DFT results

compound  space group  theory  remark  result
(10$\bar{1}$) Sc$_{5}$ZrN$_{6}$ surface  C2/m  r2SCAN meta-GGA  -  surface energy σ 1.43 J m-2
LaMo$_{2}$O$_{6}$  P2$_{1}$  r²SCAN+U with independent particles and r²SCAN+U's gap, where absorption reaches 1 per μm  by direct transitions alone, 0.05 eV above the indirect gap  absorption onset (α = 1 μm⁻¹) 1.59 eV